## tetragonal (P42/nmc) ZrO2 with Er on 18.8% of the cation sites and compensating vacancies on 4.69% of the O sites, stress-free, one quasi-random Zr26Er6O61 cell
r2SCAN+rVV10 results
remark: not checked against measurements; nearer to cubic than to tetragonal
mean high-frequency relative permittivity: 4.88

## tetragonal (P42/nmc) ZrO2 with uncompensated O vacancies on 6.25% of the O sites, σ = 0, Zr32O60 supercell
GGA-PBEsol results
remark: not checked against measurements
mean high-frequency relative permittivity: 7.09